At the DFT (PBE) level, a sheet of PbO shows a VBM depth below vacuum of 4.50 eV. According to PBE+D3(BJ), an ultrathin sheet of BiSb$_3$S$_6$ (+0.8% biaxial strain in its plane) has a VBM depth below vacuum of 5.88 eV. At the DFT-LDA level, an ultrathin sheet of PbZnSe$_2$ (+4.5% biaxial strain in its plane) (remark: doubtful) shows a VBM depth below vacuum of 6.26 eV. According to DFT (r2SCAN), an ultrathin sheet of Pb$_3$BiSb$_5$Te$_{12}$ has a VBM depth below vacuum of 5.32 eV.